Computed values

BaTaO2F3 (space group P4/nmm) / r2SCAN+rVV10 / net spin moment 0.00 μ_B/atom
Sr$_3$Co$_2$O$_5$ (space group C2/m, no. 12) / r2SCAN+U / net spin moment 0.00 μ_B/atom